The initial uptake of tricarbonyl(trimethylenemethane)ruthenium after the inhibitor pivalic acid (100 Pa; a layer with a one-molecule gap in each cell wherever it stays) on adsorbate-free TiN(100) paired with non-crystalline SiO2 bearing 4.1 OH per square nanometre (at 10 Pa precursor) was studied in transition-state theory on r2SCAN+rVV10 (no better than guessing on published processes) (remark: this method missed its lab check on sticking probabilities; first steps on ideal surfaces, not a film's selectivity; one patch of a glass that a learned potential made; the limits are for a further step that takes 1 s or no time; the reference surface relaxed to a lower form; the slab has a lower form; this approach missed its lab check on selectivity; uptake on SiO2 may be too high; uptake on TiN(100) is rough), where its lower limit of log10 of the uptake rate on TiN(100) over that on SiO2 (150 °C) equals -22.3, its lower limit of log10 of the uptake rate on TiN(100) over that on SiO2 (250 °C) equals -20.5, its upper limit of log10 of the uptake rate on TiN(100) over that on SiO2 (150 °C) equals -12.6 and its upper limit of log10 of the uptake rate on TiN(100) over that on SiO2 (250 °C) equals -9.3.